Within PBEsol, Si: silicon with 2 O and 2 P added, and 2 Si removed, in charge state +1, structure f0fec3 is found to have a ΔE vs. initial structure of 0.99 eV.